Relaxed structures from a DFT study of N on O's site next to Ti on Zr's site in ZrO2 (P21/c); at a 3-fold site of O

They can include metastable forms, forms that only their symmetry keeps from distorting, and reference structures, such as a clean host or a free molecule. Many lattices were held, and may come from another functional. Learned potentials proposed many of the starting structures, and made any amorphous part.

A supercell with the defect (1 N, 47 O, 1 Ti and 23 Zr atoms, charge +4, net moment 1 μB), relaxed in r2SCAN:
72
Lattice="-6.0151 5.2249 5.2704 -6.0151 -5.2249 5.2704 3.43 0 10.5114" pbc="T T T"
O -3.384 1.067 3.322
Zr -1.825 -0.201 3.744
Zr -4.676 -2.842 4.137
Zr -4.672 2.413 4.192
O -3.023 -1.647 4.555
O -1.055 1.279 5.128
O -5.82 -1.273 5.381
O -0.657 -1.295 5.388
O -5.79 3.953 5.442
O -3.809 1.534 5.928
O -3.91 -3.591 6.065
Zr -2.119 2.667 6.327
Zr -2.285 -2.375 6.42
Zr -5.235 -4.972 6.747
Zr -5.146 0.18 6.717
Zr 0.133 0.21 6.759
O -3.456 -0.905 7.219
O -6.587 -3.864 7.79
O -6.62 1.31 7.845
O -1.413 1.285 7.771
O -1.034 -1.363 8.005
O -6.212 -1.309 8.018
O -6.234 3.907 8.044
N -3.566 2.605 8.234
O -4.09 1.357 8.536
O -4.103 -4.568 8.576
O 0.903 0.98 8.592
O -9.445 0.967 8.653
Zr -7.833 -0.267 9.046
Zr -2.482 -0.265 9.013
Zr 2.531 -0.212 8.966
O -3.696 3.385 9.313
Zr -5.478 -2.795 9.412
Zr -5.806 2.418 9.504
O -3.832 -1.624 9.744
O -9.141 -1.472 10.117
O -1.944 1.276 10.382
O -7.196 1.241 10.473
O -6.593 -1.35 10.615
O -1.463 -1.29 10.639
O -4.682 -3.579 11.19
O -4.758 1.68 11.167
O 0.416 1.663 11.198
Zr -3.053 -2.374 11.641
Zr -3.012 2.756 11.659
Zr -5.982 0.202 12.049
Zr -0.791 0.229 12.033
O -4.242 4.253 12.289
O -4.345 -0.994 12.413
O 0.863 -0.94 12.406
O -2.361 -3.891 13.001
O -2.375 1.331 13.024
O -7.578 1.32 13.104
O -7.36 -1.223 13.199
O -1.936 -1.325 13.273
O -1.922 3.876 13.289
O -5.157 0.968 13.833
Zr -3.499 -0.214 14.243
Ti -8.465 0.04 14.316
Zr -6.394 -2.804 14.669
Zr -6.329 2.395 14.685
O -4.685 3.553 15.024
O -4.796 -1.578 15.074
O -7.949 1.263 15.64
O -2.833 -3.945 15.652
O -2.801 1.293 15.659
O -7.617 -1.248 15.871
O -5.577 1.62 16.529
Zr -3.959 -2.373 16.884
Zr -3.94 2.82 16.905
Zr -6.835 0.191 17.324
O -5.231 -1.061 17.792

A supercell with the defect (1 N, 47 O, 1 Ti and 23 Zr atoms, charge +4, net moment 1 μB), relaxed in HSE06:
72
Lattice="-6.0151 5.2249 5.2704 -6.0151 -5.2249 5.2704 3.43 0 10.5114" pbc="T T T"
O -3.397 1.051 3.328
Zr -1.833 -0.201 3.746
Zr -4.677 -2.842 4.137
Zr -4.673 2.409 4.199
O -3.024 -1.649 4.559
O -1.058 1.278 5.134
O -5.829 -1.268 5.383
O -0.665 -1.297 5.393
O -5.791 3.958 5.45
O -3.821 1.544 5.934
O -3.914 -3.589 6.054
Zr -2.124 2.658 6.329
Zr -2.295 -2.373 6.418
Zr -5.151 0.182 6.716
Zr -5.244 -4.958 6.751
Zr 0.138 0.207 6.765
O -3.46 -0.903 7.222
O -6.578 -3.849 7.795
O -6.611 1.32 7.843
O -1.401 1.284 7.771
O -1.046 -1.363 8.011
O -6.224 -1.297 8.019
O -6.249 3.913 8.05
N -3.55 2.586 8.243
O -4.077 -4.592 8.545
O -4.089 1.365 8.536
O -9.452 0.966 8.647
O 0.904 0.972 8.589
Zr -7.842 -0.26 9.038
Zr -2.484 -0.27 9.012
Zr 2.531 -0.214 8.963
O -3.7 3.372 9.296
Zr -5.497 -2.769 9.43
Zr -5.808 2.424 9.508
O -3.833 -1.629 9.745
O -9.123 -1.498 10.094
O -1.936 1.27 10.383
O -7.187 1.24 10.467
O -6.599 -1.35 10.615
O -1.475 -1.29 10.641
O -4.687 -3.582 11.181
O -4.76 1.688 11.166
O 0.415 1.664 11.201
Zr -3.059 -2.377 11.636
Zr -3.009 2.756 11.663
Zr -5.976 0.209 12.048
Zr -0.789 0.226 12.038
O -4.241 4.249 12.298
O -4.34 -0.988 12.41
O 0.861 -0.937 12.413
O -2.357 -3.891 12.996
O -2.37 1.332 13.021
O -7.565 1.324 13.098
O -7.364 -1.217 13.189
O -1.946 -1.328 13.275
O -1.927 3.874 13.293
O -5.16 0.964 13.833
Zr -3.505 -0.217 14.237
Ti -8.456 0.046 14.297
Zr -6.39 -2.814 14.678
Zr -6.325 2.397 14.69
O -4.683 3.554 15.031
O -4.79 -1.593 15.066
O -2.828 -3.943 15.649
O -7.939 1.258 15.629
O -2.799 1.291 15.658
O -7.621 -1.255 15.876
O -5.582 1.63 16.528
Zr -3.965 -2.367 16.878
Zr -3.943 2.825 16.904
Zr -6.836 0.194 17.32
O -5.222 -1.039 17.775

A supercell with the defect (1 N, 47 O, 1 Ti and 23 Zr atoms, charge +4, net moment 1 μB), relaxed in PBEsol:
72
Lattice="-6.0151 5.2249 5.2704 -6.0151 -5.2249 5.2704 3.43 0 10.5114" pbc="T T T"
O -3.396 1.045 3.334
Zr -1.825 -0.209 3.745
Zr -4.682 -2.851 4.14
Zr -4.675 2.404 4.193
O -3.023 -1.656 4.551
O -1.057 1.276 5.138
O -5.821 -1.268 5.378
O -0.661 -1.294 5.388
O -5.789 3.961 5.438
O -3.818 1.542 5.938
O -3.914 -3.588 6.064
Zr -2.124 2.669 6.335
Zr -2.286 -2.368 6.416
Zr -5.15 0.187 6.718
Zr -5.252 -4.957 6.75
Zr 0.132 0.215 6.765
O -3.456 -0.9 7.217
O -6.597 -3.854 7.798
O -6.614 1.316 7.843
O -1.413 1.282 7.779
O -1.035 -1.369 8.005
O -6.214 -1.307 8.018
O -6.237 3.912 8.042
N -3.56 2.6 8.227
O -4.084 1.359 8.537
O -4.104 -4.566 8.568
O 0.898 0.967 8.603
O -9.45 0.959 8.658
Zr -7.831 -0.272 9.042
Zr -2.477 -0.275 9.015
Zr 2.533 -0.221 8.965
O -3.682 3.385 9.304
Zr -5.489 -2.794 9.424
Zr -5.805 2.419 9.502
O -3.828 -1.635 9.74
O -9.127 -1.501 10.086
O -1.945 1.27 10.387
O -7.193 1.24 10.467
O -6.594 -1.347 10.618
O -1.461 -1.291 10.64
O -4.684 -3.573 11.199
O -4.76 1.693 11.169
O 0.41 1.675 11.212
Zr -3.048 -2.368 11.64
Zr -3.004 2.763 11.662
Zr -5.982 0.211 12.046
Zr -0.794 0.233 12.037
O -4.242 4.255 12.295
O -4.335 -0.979 12.401
O 0.866 -0.933 12.403
O -2.363 -3.89 13.004
O -2.374 1.334 13.027
O -7.575 1.321 13.1
O -7.359 -1.224 13.198
O -1.937 -1.328 13.272
O -1.92 3.873 13.287
O -5.16 0.957 13.838
Zr -3.497 -0.221 14.239
Ti -8.464 0.042 14.308
Zr -6.397 -2.814 14.676
Zr -6.331 2.386 14.687
O -4.683 3.544 15.022
O -4.788 -1.594 15.06
O -7.946 1.26 15.642
O -2.84 -3.942 15.654
O -2.804 1.292 15.66
O -7.615 -1.251 15.874
O -5.582 1.632 16.536
Zr -3.957 -2.36 16.88
Zr -3.937 2.827 16.901
Zr -6.838 0.2 17.325
O -5.221 -1.037 17.773

A supercell with the defect (1 N, 47 O, 1 Ti and 23 Zr atoms, charge +4, net moment 1 μB), relaxed in RPBE:
72
Lattice="-6.0151 5.2249 5.2704 -6.0151 -5.2249 5.2704 3.43 0 10.5114" pbc="T T T"
O -3.363 1.093 3.31
Zr -1.823 -0.201 3.745
Zr -4.672 -2.848 4.135
Zr -4.667 2.411 4.196
O -3.034 -1.629 4.563
O -1.051 1.284 5.126
O -5.82 -1.278 5.382
O -0.652 -1.294 5.389
O -5.793 3.946 5.444
O -3.792 1.511 5.916
O -3.898 -3.603 6.062
Zr -2.119 2.677 6.33
Zr -2.284 -2.367 6.423
Zr -5.227 -4.977 6.739
Zr -5.149 0.182 6.715
Zr 0.135 0.218 6.756
O -3.466 -0.916 7.227
O -6.589 -3.869 7.782
O -6.629 1.304 7.844
O -1.416 1.284 7.774
O -1.027 -1.362 8.007
O -6.211 -1.311 8.018
O -6.231 3.907 8.044
N -3.583 2.621 8.212
O -4.093 1.361 8.529
O -4.112 -4.551 8.577
O -9.428 0.982 8.644
O 0.92 1.006 8.579
Zr -2.479 -0.268 9.018
Zr 2.528 -0.216 8.969
Zr -7.834 -0.279 9.052
O -3.7 3.402 9.303
Zr -5.469 -2.806 9.403
Zr -5.811 2.411 9.504
O -3.842 -1.607 9.752
O -9.166 -1.436 10.159
O -1.947 1.276 10.385
O -7.205 1.239 10.474
O -6.59 -1.35 10.614
O -1.458 -1.292 10.644
O -4.664 -3.596 11.178
O 0.434 1.639 11.182
O -4.749 1.665 11.157
Zr -3.053 -2.369 11.646
Zr -3.012 2.756 11.668
Zr -5.982 0.205 12.046
Zr -0.79 0.235 12.032
O -4.251 4.242 12.29
O -4.361 -1.016 12.428
O 0.847 -0.959 12.418
O -2.359 -3.893 12.999
O -2.374 1.329 13.029
O -7.58 1.321 13.1
O -7.352 -1.224 13.202
O -1.933 -1.323 13.278
O -1.922 3.877 13.296
O -5.139 0.988 13.819
Zr -3.501 -0.221 14.249
Ti -8.471 0.042 14.317
Zr -6.395 -2.803 14.666
Zr -6.329 2.389 14.685
O -4.701 3.571 15.033
O -4.818 -1.55 15.094
O -2.833 -3.947 15.648
O -7.951 1.265 15.644
O -2.802 1.294 15.658
O -7.619 -1.253 15.878
O -5.56 1.593 16.52
Zr -3.96 -2.373 16.89
Zr -3.942 2.822 16.911
Zr -6.834 0.189 17.324
O -5.254 -1.097 17.82
